* CoTa8 (space group #139), (110) surface, t_film = 20.3 Å: EAM (force field) surface energy 2.04 J/m²
* Sc5GeTe4 (space group #87), (110) surface, t_film = 12.9 Å: optPBE-vdW (remark: doubtful: it includes the strain energy of another functional's geometry) surface energy 0.61 J/m²
* RuNb2Si2 (space group #127), (100) surface, t_film = 12.1 Å: mBEEF (remark: doubtful: it includes the strain energy of another functional's geometry) surface energy 2.70 J/m²
* AuAgCs2Cl2Br4 (space group #139), (100) surface, t_film = 3.8 Å: DFT-r2SCAN surface energy 0.17 J/m²
* LaAgZn2 (space group Pnma), (001) surface, 15.3 Å film: PET-OMAD-S (machine-learned potential) surface energy 0.84 J/m²
* AlCoRhRu (space group #156), (11-20) surface, t_film = 8.2 Å: DFT-PBEsol surface energy 2.53 J/m²
* Sn4CdTe5 (space group #139), (001) surface, t_film = 15.5 Å: DFT-r2SCAN surface energy 0.21 J/m²
* Al7Mg2Ca3 (space group #12), (100) surface, t_film = 13.8 Å: MS-B86bl (remark: doubtful: it includes the strain energy of another functional's geometry) surface energy 0.78 J/m²
* Zn3Zr (space group #194), (0001) surface, t_film = 6.5 Å: DFT-r2SCAN surface energy 1.59 J/m²
* Au6Sn2Bi (space group C2/c), (001) surface, 14.0 Å film: DFT-PBEsol surface energy 0.50 J/m²
* AuCu3-type Sn3Y, (111) surface, t_film = 10.7 Å: DFT (LDA) (remark: doubtful: it includes the strain energy of another functional's geometry) surface energy 0.63 J/m²
* CoPrGe (space group #129), (100) surface, t_film = 4.1 Å: MACE-MPA-0 (machine-learned potential) surface energy 1.11 J/m²
* KRhSe2 (space group P-3m1), (10-10) surface, 6.6 Å film: DFT-PBEsol surface energy 0.58 J/m²
* Li2ZnGeO4 (space group Pmn21), (010) surface, 11.0 Å film: DFT-HSE06 surface energy 0.47 J/m²
* PtNi3 (space group I4/mmm), (100) surface, 7.2 Å film: optB88-vdW (remark: doubtful: it includes the strain energy of another functional's geometry) surface energy 2.46 J/m²
* Cu3NiCo3 (space group #160), (11-20) surface, t_film = 6.2 Å: DFT-PBEsol surface energy 2.44 J/m²
* In3P2As (space group C2), (100) surface, 18.9 Å film: DFT-HSE06 surface energy 0.65 J/m²
* SnScTe (space group #129), (001) surface, t_film = 8.8 Å: r2SCAN+SOC surface energy 0.39 J/m²
* Al5PdY3 (space group #189), (10-10) surface, t_film = 12.1 Å: DFT-HSE06 (remark: doubtful: it includes the strain energy of another functional's geometry) surface energy 1.54 J/m²
* Sn2ZnBa (space group #63), (001) surface, t_film = 4.7 Å: DFT-r2SCAN surface energy 0.61 J/m²
* Al2GaAs3 (space group #31), (100) surface, t_film = 10.0 Å: DFT-PBEsol surface energy 0.78 J/m²
* Zn5Ir4 (space group #139), (110) surface, t_film = 11.2 Å: DFT-HSE06 (remark: doubtful: it includes the strain energy of another functional's geometry) surface energy 2.41 J/m²
* PdAu2Zn6 (space group C2/m), (001) surface, 7.8 Å film: DFT-r2SCAN surface energy 1.08 J/m²
* Cd3S2Te (space group #186), (10-10) surface, t_film = 3.7 Å: DFT-HSE06 surface energy 0.21 J/m²